* K4SCl2 (space group I41/amd): DD-r2SCANH calculated electronic band gap 5.16 eV
* RuTlSn4 (space group Cmcm), (010) surface: RPBE (remark: relaxed again to an a axis 6% longer than its try's) RPBE-calculated oxygen adsorption energy ΔE_O* 0.74 eV, adsorption energy of CO calculated with the RPBE functional -0.02 eV, RPBE adsorption energy of O relative to that of CO 0.77 eV
* La2Zn5Sn (space group Cmcm): r²SCAN bulk modulus B_0 71 GPa
* ZrMgN2 (space group I41/amd, tetragonal), metal: Mg: r²SCAN reduction potential vs. Mg 0.00 V, Mg capacity of the first reduction step 0 mAh/g, upper limit of the electrochemical stability window vs. Mg 1.12 V, first-step Mg extraction capacity 373 mAh/g
* defect chalcopyrite Ga2HgTe4 (space group I-4, tetragonal): the study of doping limits (r2SCAN, against HSE06's band edges) n-type Fermi-level pinning position below the conduction band edge 0.19 eV, E_F − E_V at the p-type doping limit 0.25 eV
* Ra3La4O9 (space group Cc), (11-1) surface: r²SCAN E_surf 0.70 J/m2
* Ge4SeS3 (space group P-1), Mg on Ge's site: the study of a defect (r2SCAN+rVV10, against HSE06's band edges) defect formation energy for a midgap Fermi level, minimized over the allowed atomic chemical potentials 0.94 eV
* CuAg2AsS4 (space group I-4, tetragonal): r2SCAN+rVV10 D_calc 4.85 g/cm³, signed distance to the hull of all other phases (positive above) 22 meV per atom, cohesive energy E_c 3.40 eV per atom
* Ba4NaB10O18ClF2 (space group P21/c, monoclinic): an estimate of Ce³⁺'s light (r2SCAN+U ΔSCF and a learned potential's force constants, scaled to measurement) predicted energy of the 5d–4f luminescence of Ce³⁺ 3.92 eV
* SnRhMg3(170) surface (space group Cmcm, orthorhombic): r²SCAN WF 3.73 eV
* BiIn2Te3 (space group Immm): r2SCAN+rVV10 net spin moment 0.00 μB per atom
* Er2SnI2 (space group R-3m): r2SCAN+rVV10 D_calc 6.88 g/cm³, signed distance to the hull of all other phases (positive above) -3 meV per atom